Computed values

Q: What does r2SCAN give for LiEuAsS₃ (#14)?
A: The magnetic moment is 1.17 μ_B/atom.

Q: What does r2SCAN give for the Mn-Au compound Mn₃Au₅ (#123)?
A: The magnetic moment is 0.00 μ_B/atom.